DFT-PBEsol run on CsPbInBr5Cl in P1, at 1.5 GPa finished: average nearest-neighbour interatomic distance = 2.729 angstrom
DFT-PBEsol run on Zr2Pd7 in C2/m, on the lattice of Zr2Ni7 finished: average nearest-neighbour interatomic distance = 2.414 angstrom, average distance from the Pd site to its first coordination shell = 2.549 angstrom
rVV10 run on monoclinic C6FI2N3O6 in C2, fixed C6HI2N3O6 cell finished: average nearest-neighbour interatomic distance = 1.390 angstrom, average distance from the F site to its first coordination shell = 1.316 angstrom
DFT-r2SCAN run on orthorhombic Ta2Co3NiSi4 in C222, fixed Hf2Co3NiSi4 cell finished: average nearest-neighbour interatomic distance = 2.351 angstrom, average distance from the Ta site to its 16 nearest neighbors = 2.943 angstrom
DFT-HSE06 run on orthorhombic MgPb2Zn3Te6 in Pmm2, fixed MgCd2Zn3Te6 cell finished: average nearest-neighbour interatomic distance = 2.685 angstrom, average distance from the Pb site to its 4 nearest neighbors = 3.019 angstrom
DFT-r2SCAN run on Hf4Ti2SiGe3 in Amm2, +2.4% uniaxial strain along [100], other dimensions held finished: average nearest-neighbour interatomic distance = 2.639 angstrom, minimum distance from Ge to its nearest neighbors = 2.529 angstrom, maximum distance from Ge to its first-shell neighbors = 2.871 angstrom
DFT-r2SCAN run on tetragonal Sc2TiZnN in P4/mmm, ε = -4.5% along [001], all other strain components zero finished: average nearest-neighbour interatomic distance = 2.254 angstrom, minimum distance from Ti to its nearest neighbors = 1.977 angstrom, maximum distance from Ti to its first-shell neighbors = 1.977 angstrom
DFT-r2SCAN run on orthorhombic NiAg8In5 in Amm2, -1.5% biaxial strain in (001), no Poisson relaxation finished: average nearest-neighbour interatomic distance = 2.826 angstrom, minimum distance from Ni to its nearest neighbors = 2.841 angstrom, maximum distance from Ni to its first-shell neighbors = 3.063 angstrom
DFT-PBEsol run on U2NiZnSn2 in P-6m2, +3% biaxial strain in the (0001) plane, other dimensions held finished: average nearest-neighbour interatomic distance = 2.819 angstrom, minimum distance from Zn to its nearest neighbors = 2.861 angstrom, maximum distance from Zn to its first-shell neighbors = 3.235 angstrom
DFT-HSE06 run on monoclinic Sr3Ca3HfO8 in C2/m, ε = +2% along [001], all other strain components zero finished: average nearest-neighbour interatomic distance = 2.296 angstrom, minimum distance from Hf to its nearest neighbors = 2.094 angstrom, maximum distance from Hf to its first-shell neighbors = 2.130 angstrom
DFT-r2SCAN run on tetragonal Ag2TlSe2 in I4/mmm, fixed Cu2TlSe2 cell finished: average nearest-neighbour interatomic distance = 2.790 angstrom, average distance from the Ag site to its 8 nearest neighbors = 2.705 angstrom
DFT-r2SCAN run on NbW2 in Fd-3m, on the lattice of ZrW2 finished: average nearest-neighbour interatomic distance = 2.855 angstrom, average distance from the Nb site to its 16 nearest neighbors = 3.201 angstrom
DFT-r2SCAN run on Sc2AuGa3 in P3m1, +3.6% shear strain between [0001] and [11-20] finished: average nearest-neighbour interatomic distance = 2.638 angstrom, minimum distance from Ga to its nearest neighbors = 2.552 angstrom, maximum distance from Ga to its first-shell neighbors = 3.299 angstrom
DFT-PBEsol run on rhombohedral Li4NCl in R-3m, +3% biaxial strain in (10-10), no Poisson relaxation finished: average nearest-neighbour interatomic distance = 2.086 angstrom, minimum distance from Li to its nearest neighbors = 1.935 angstrom, maximum distance from Li to its first-shell neighbors = 2.164 angstrom
DFT-r2SCAN run on hexagonal HfN in P-62m, +3% biaxial strain in (0001), no Poisson relaxation finished: average nearest-neighbour interatomic distance = 2.234 angstrom, minimum distance from Hf to its nearest neighbors = 2.216 angstrom, maximum distance from Hf to its first-shell neighbors = 2.270 angstrom
DFT-PBEsol run on shandite-type Ni3In2Se2, ε = +1% along [1-100], all other strain components zero finished: average nearest-neighbour interatomic distance = 2.406 angstrom, minimum distance from Ni to its nearest neighbors = 2.270 angstrom, maximum distance from Ni to its first-shell neighbors = 2.273 angstrom